First-principles data

r2SCAN with the gap of HSE06, with independent particles predicts that Sr3CdO4 (space group Pm-3m, cubic) has a maximum principal long-wavelength index of refraction of 2.01 and an oscillator energy in the single-oscillator model of refractive index dispersion of 6.6 eV.
r2SCAN+rVV10 gives La3AlO6 (space group Cmc21) a maximum electromechanical coupling coefficient k_t² of 0.1 %, a d_33,max of 1.63 pC/N, a piezoelectric coefficient e_33 along the direction of its maximum of 0.15 C/m2, a largest transverse piezoelectric stress coefficient e31,f of a film clamped in plane of 0.37 C/m2, a highest longitudinal piezoelectric g constant of 10.8 mV m/N and a maximum energy harvesting figure of merit e31,f²/ε of 1.0 GPa.